DFT results

With PBEsol, we obtain for ordered Sn0.75Ge0.25O2 (space group P2, No. 3) (uniaxial strain ∥ [010]: +2%) a lattice constant a of 4.605 Å, a lattice constant b of 5.766 Å, a lattice constant c of 5.126 Å, a density of 6.795 g/cm³, a mean distance to the nearest neighbour of 1.969 Å and a shortest distance from O to its first shell of neighbours of 1.893 Å.
Calculations on SnGeSi6 (space group R3m) (at 1 GPa) with PBE yield a lattice constant a of 7.953 Å, a lattice constant c of 9.713 Å, a density of 3.369 g/cm³, a mean distance to the nearest neighbour of 2.411 Å, a shortest distance from Ge to its first shell of neighbours of 2.426 Å and a longest distance from Ge to its first shell of neighbours of 2.576 Å.
Calculations on ordered In0.5Ga0.5Se (space group I222, No. 23) with PBEsol yield a lattice constant a of 6.470 Å, a lattice constant b of 7.726 Å, a lattice constant c of 7.779 Å, a density of 5.851 g/cm³ and a mean distance to the nearest neighbour of 2.664 Å.
Calculations on LiRh3 (space group Imm2, No. 44) (ε_biax = +1.6% in the (100) plane) with PBE yield a lattice constant a of 2.655 Å, a lattice constant b of 8.790 Å, a lattice constant c of 4.755 Å, a density of 9.447 g/cm³, a mean distance to the nearest neighbour of 2.624 Å and a shortest distance from Rh to its first shell of neighbours of 2.613 Å.
Calculations on PdNi3Si4 (space group Pm) (-1.2% uniaxial strain along [001]) with PBEsol yield a lattice constant a of 5.244 Å, a lattice constant b of 3.382 Å, a lattice constant c of 5.625 Å, a density of 6.573 g/cm³, a mean distance to the nearest neighbour of 2.293 Å and a shortest distance from Pd to its first shell of neighbours of 2.356 Å.
Calculations on Ca3SnI8 (space group P3m1) (+1% biaxial strain in the (0001) plane) with rev-vdW-DF2 yield a lattice constant a of 4.514 Å, a lattice constant c of 27.71 Å, a density of 4.260 g/cm³, a mean distance to the nearest neighbour of 3.157 Å, a shortest distance from I to its first shell of neighbours of 3.141 Å and a longest distance from I to its first shell of neighbours of 3.205 Å.
Calculations on ordered SnS0.5Se0.5 (space group Amm2, No. 38) (pressure: 0.5 GPa) with rVV10 yield a lattice constant a of 4.253 Å, a lattice constant b of 4.229 Å, a lattice constant c of 11.78 Å, a density of 5.465 g/cm³, a mean distance to the nearest neighbour of 2.693 Å and a shortest distance from Sn to its first shell of neighbours of 2.623 Å.
When unstrained HgTe (coloradoite, F-43m) is measured, the density is 8.09 g/cm³ (calculated from X-ray cell). Calculations on wurtzite HgTe (space group P63mc, No. 186) (ε_biax = -1.5% in the (11-20) plane) with LDA yield a lattice constant a of 4.526 Å, a lattice constant c of 7.369 Å, a density of 8.209 g/cm³, a mean distance to the nearest neighbour of 2.776 Å, a shortest distance from Hg to its first shell of neighbours of 2.776 Å and a longest distance from Hg to its first shell of neighbours of 2.788 Å.
In the lab, unstrained AlNi (Pm-3m) shows a density of 5.9 g/cm³ (298 K). With PBEsol, we obtain for AlNi (space group R-3m) (+1.5% biaxial strain in the (0001) plane) a lattice constant a of 2.742 Å, a lattice constant c of 11.49 Å, a density of 5.706 g/cm³, a mean distance to the nearest neighbour of 2.485 Å, a shortest distance from Al to its first shell of neighbours of 2.485 Å and a longest distance from Al to its first shell of neighbours of 2.742 Å.
With PBEsol, we obtain for PbSnSSe (space group Pmm2) (-3% uniaxial strain along [001]) a lattice constant a of 4.247 Å, a lattice constant b of 5.918 Å, a lattice constant c of 4.147 Å, a density of 6.959 g/cm³, a mean distance to the nearest neighbour of 2.866 Å and a shortest distance from Se to its first shell of neighbours of 2.950 Å.
With PBEsol, we obtain for Hf5CN4 (space group R-3m) a lattice constant a of 3.201 Å, a lattice constant c of 39.08 Å, a density of 13.80 g/cm³ and a mean distance to the nearest neighbour of 2.251 Å.
With PBEsol, we obtain for CaIn2Si2 (space group P4mm, No. 99) a lattice constant a of 4.356 Å, a lattice constant c of 7.153 Å, a density of 3.988 g/cm³ and a mean distance to the nearest neighbour of 2.777 Å.
With PBEsol, we obtain for ordered CeCd0.5Hg0.5O3 (space group R32, No. 155) (ε_biax = +1.2% in the (11-20) plane) a lattice constant a of 5.867 Å, a lattice constant c of 15.54 Å, a density of 7.509 g/cm³, a mean distance to the nearest neighbour of 2.179 Å, a shortest distance from O to its first shell of neighbours of 2.144 Å and a longest distance from O to its first shell of neighbours of 2.268 Å.
Calculations on TiIr3O8 (space group P2/m, No. 10) (uniaxial strain ∥ [001]: +1%) with LDA yield a lattice constant a of 4.439 Å, a lattice constant b of 3.106 Å, a lattice constant c of 9.062 Å, a density of 10.00 g/cm³, a mean distance to the nearest neighbour of 1.950 Å and a shortest distance from Ti to its first shell of neighbours of 1.952 Å.
Calculations on ScCu2 (space group I4/mmm) with PBEsol yield a lattice constant a of 3.254 Å, a lattice constant c of 8.260 Å, a density of 6.533 g/cm³, a mean distance to the nearest neighbour of 2.642 Å, a shortest distance from Sc to its first shell of neighbours of 2.690 Å and a longest distance from Sc to its first shell of neighbours of 2.714 Å.
Calculations on Sc4Mn2Pb5 (space group Ibam, No. 72) with PBE yield a lattice constant a of 9.094 Å, a lattice constant b of 18.72 Å and a lattice constant c of 5.992 Å.